Computed values

According to HSE06 hybrid DFT, Co incorporated on the Mg sublattice (CoMg) in MgZnO₂ (Pmc2₁) (an ordered alloy) has a d_min(Co–O), q = +1 of 1.86 Å, a magnitude of the Co displacement from its lattice site for defect charge +1 of 0.01 Å, a d_min(Co–O), q = 0 of 1.97 Å and a magnitude of the Co displacement from its lattice site for defect charge 0 of 0.01 Å.

At the r2SCAN meta-GGA level, Y incorporated on the Zr sublattice neighboring an O vacancy (YZr–VO) in HfZrO₄ (Pc) (on the O site with 1 Hf + 2 Zr neighbours at a mean 2.11 Å, net spin 0 μB at charge +1 and 1 μB at charge 0) (remark: the host also self-traps holes; such values missed their lab check) shows a full width at half maximum of the emission band at 0 K for hole capture at charge 0 of 0.50 eV.

According to r2SCAN meta-GGA, an O atom (bonded to 3 In and 1 Zn; 2.82 Å from the defect) at interstitial H (charge -1; as a hydroxyl; nearest metals Ga at 2.5 Å, In at 2.7 Å, In at 2.9 Å, In at 2.9 Å and In at 3.0 Å) in amorphous In-Ga-Zn oxide (In:Ga:Zn = 3:2:1) (remark: such values missed their lab check; a learned potential made the glass; it may ionize in a larger cell; metals trap two of the electrons, and in HSE06 such forms are almost never as stable as charge +1; includes a lasting rearrangement of the glass) has a ¹⁷O quadrupolar coupling constant C_Q of -2.69 MHz and an EFG asymmetry parameter η of 0.67.

According to LAK on r2SCAN geometries, an H atom (of a hydroxyl; nearest O at 0.972 and 2.10 Å; its O has Ga at 1.96 Å (which has 5 O), Ga at 2.22 Å (5 O), In at 2.29 Å (4 O)) at interstitial H (charge -1; as a hydroxyl; nearest metals Ga at 2.5 Å, Ga at 2.5 Å, Ga at 2.8 Å, In at 2.8 Å and In at 3.0 Å) in non-crystalline In–Ga–Zn oxide with [In]:[Ga]:[Zn] = 1:2:1 (remark: such values missed their lab check, which had only other elements; a learned potential made the glass; it may ionize in a larger cell; metals trap two of the electrons, and in HSE06 such forms are almost never as stable as charge +1; includes a lasting rearrangement of the glass) has a C_Q(²H) of 0.277 MHz and an EFG asymmetry parameter η of 0.01.

According to optB86b-vdW, a bilayer of HfSSe (Se-Hf-S from the bottom) on GaSe midway between AbbA BcA and AbbA CaB stacking (sites lettered from the bottom, anions in capitals, strained to a common lattice) (remark: not checked against measurements; sensitive to the choice of valence shells) has a stacking energy relative to AbbA BcA of 19.36 meV per unit cell and a vertical separation between the closest atomic planes of neighboring layers of 3.263 Å.

According to rev-vdW-DF2, the band of the Si-O stretch of O bonded to Ge and Si (mixed with the Ge-O stretch of O bonded to Ge and Si; one mode per cell) at the reacting site after the step Ge-O-H* + Hf(NMe2)4 → Ge-O-Hf(NMe2)3* + HNMe2 (earlier: GeCl4 binds at O-H and loses Cl as HCl, then H2O replaces the grafted group's Cl with OH, releasing HCl (three times)) on α-cristobalite SiO2(101) with 4.9 single silanols per nm² (1.6 nm² cell) (remark: such values missed their lab check in r2SCAN+rVV10; the product may have lower forms) has an ω_harm of 1045 cm-1.

According to ωB97M-V//r2SCAN+rVV10, Pt(MeCp)Me3 adsorbed on GaN(0001), with NH2 on three in four of the top Ga atoms and NH3 on the rest (coverage 0.95 per nm², intact) (remark: not checked against measurements; the slab has an unscreened polarization field) has an adsorption energy E_ads (negative = exothermic) of -0.69 eV.

At the HSE06+D3(BJ)//r2SCAN+rVV10 level, a 6-atom Mg cluster on Si(100)-(2×1), with one H on each dimer atom (unreacted with the surface) (remark: the same calculation in r2SCAN+rVV10 missed its lab check; a lower flat form between the capping groups may have been missed; a larger cell may hold a lower, longer shape; rests on an intact structure that is metastable against reacting with the surface) shows a total energy difference, heaped or upright configuration minus flat-lying configuration of -0.53 eV.

At the DFT (PBEsol) level, one adsorbed N atom on an Ta(100) substrate (remark: the same calculation in r2SCAN+rVV10 missed its lab check on barriers) shows a ΔE_hop, easy direction of 1.584 eV.

According to r2SCAN meta-GGA, a regular Si-Si bond with added 2 F near the interface of SiO₂ on Si₀.₇₅Ge₀.₂₅(001) strained to Si (1.5 Å into the Si0.75Ge0.25 from interface 1) (remark: one site in one model; includes a wider rearrangement of the stack; its depth differs with its charge; not checked against measurements) has a binding energy (positive if bound) relative to 2 separate atoms of interstitial F 8.4 Å into the Si0.75Ge0.25 (Fermi level at the VBM of Si0.75Ge0.25) of 3.33 eV, a binding energy (positive if bound) relative to 2 separate atoms of interstitial F 8.4 Å into the Si0.75Ge0.25 (Fermi level at mid-gap of Si0.75Ge0.25) of 3.90 eV and a binding energy (positive if bound) relative to 2 separate atoms of interstitial F 8.4 Å into the Si0.75Ge0.25 (Fermi level at the CBM of Si0.75Ge0.25) of 3.55 eV.

According to harmonic transition-state theory on rev-vdW-DF2, the reaction Ni(dmap)2* → Ni(dmap)* + dmap* on Al/Ni-terminated NiAl(110) precovered with 1.8 CH3CH(CH2)CH3 per nm² (1.64 nm² cell, dmap: 1-dimethylamino-2-propoxide) (remark: this method missed its lab check on clean surfaces' barriers; the path may rise further; only an estimate, as no saddle converged; may be too fast, as any rise to the separated fragments isn't counted; DFT didn't follow the whole path) has a log10(k_f/s⁻¹) at 200 °C of 10.8, a log10(k_f/s⁻¹) at 300 °C of 11.2 and a log10(k_f/s⁻¹) at 400 °C of 11.6.

At the RPBE level, a 3-atom Au cluster on bare CoSi2(111), ending in a Si-Co-Si trilayer (lowest form found, unreacted with the surface) (remark: the same calculation in r2SCAN+rVV10 missed its lab check) shows a −E_form per atom of the adsorbed cluster, relative to isolated adatoms (positive = stable) of -0.30 eV, a detachment energy of one atom to an isolated adatom of -0.40 eV, an energy per atom relative to the bulk metal of -0.15 eV and a per-atom atomisation energy of the adsorbed cluster into gas-phase atoms, leaving the clean slab of 2.61 eV.

At the PBEsol (partly with r2SCAN force constants) + T-matrix and Boltzmann transport level, the Mg interstitial (Mgᵢ) in c-BN (neutral) (remark: the same calculation in r2SCAN missed its lab check; from a small supercell, whose images affect the defect strongly) shows a defect concentration at which κ_latt(300 K) is 10% below its defect-free value of 2.2e+18 cm⁻³ and a defect concentration at which κ_latt(300 K) is 50% below its defect-free value of 3e+19 cm⁻³.

According to DD-r2SCAN, Cl on O's site next to Sc on Zr's site in monoclinic ZrO2 (P21/c) (in its lowest form at each charge) (remark: not checked against measurements) has a lowest diagonal component of the elastic dipole tensor in its principal axes, for charge state +2 and a Fermi level at the valence band edge (positive if it swells the crystal) of 4.8 eV, an intermediate principal value of the force dipole tensor (elastic dipole, positive for dilation of the crystal) in the +2 charge state, E_F at the valence band top of 6.3 eV and a largest eigenvalue of the defect force-dipole tensor at charge +2, with the Fermi level at the valence band edge (positive when the defect expands the lattice) of 13.2 eV.

According to r2SCAN on HSE06 geometries, Si incorporated on the Y sublattice (SiY) in cubic Y₂O₃ (Ia3̄) (charge 0, spin 1/2, on the Y site with 6 O at a mean 2.28 Å, about C1 symmetry, nucleus: O with 4 Y at 2.21 to 2.31 Å, 2.31 Å from the atom with the most spin) (remark: this charge is never the stable one; in a test radical the isotropic part was over 25% off the all-electron value) has a ¹⁷O hyperfine coupling (A_xx + A_yy + A_zz)/3 of -12.0 MHz and a uniaxial hyperfine constant b of the oxygen-17 nucleus (A∥ = a + 2b) of -2.11 MHz.

According to RPBE, Nb on Co's site in Co (Fm-3m) (remark: this method missed its lab check) has a ΔE_f at a hydrostatic volume change ΔV/V_0 = -1.5% of 111 meV, a ΔE_f at a hydrostatic volume change ΔV/V_0 = +1.5% of -106 meV, a formation energy relative to the unstrained crystal at -2% biaxial strain in the (111) plane of 223 meV, a formation energy relative to the unstrained crystal at +2% biaxial strain in the (111) plane of -196 meV, a change in defect formation energy at -1% strain under uniaxial stress along [100] of 20 meV and a change in defect formation energy at +1% strain under uniaxial stress along [100] of -19 meV.